First-principles data

Crystal	Space group	System	Theory	Remark	κ_L (300 K, defect mass perturbation only) [W m-1 K-1]	Lattice thermal conductivity at 300 K with defect scattering from force-constant changes only [W m-1 K-1]
4H-silicon carbide	P63mc, #186	Au substituting for Si, 4H polytype, hexagonal (h) Si site, neutral, 3 unpaired electrons, 1e20 defects/cm³, averaged over directions	PBEsol (partly with r²SCAN force constants) + T-matrix and Boltzmann transport	the same calculation in r2SCAN missed its lab check; leaves out scattering by the defect's spin or reorientation; from a small supercell, whose images affect the defect strongly	130	254